Simulation summary

Within AM05, SnGe6Pb (space group P3m1) (+2.25% biaxial strain in the (0001) plane) (remark: doubtful) is found to have a strain energy of 8.652 meV per atom.

Within PBEsol, O5Ta2 (space group Pmmn) (-1.2% biaxial strain in the (001) plane) is found to have a strain energy of 6.660 meV per atom and a mean in-plane stress (negative in compression) of -6.101 GPa.

Within PBEsol, 2H-CSi (space group P63mc) (+1.12% shear strain between [0001] and [1-100]) is found to have a strain energy of 0.609 meV per atom and a shear stress τ of 1.681 GPa.

Within MACE-MPA-0 (machine-learned potential), ScZrGa2 (space group Pmmm) (-1% biaxial strain in the (001) plane) is found to have a strain energy of 1.976 meV per atom and a mean in-plane stress (negative in compression) of -1.665 GPa.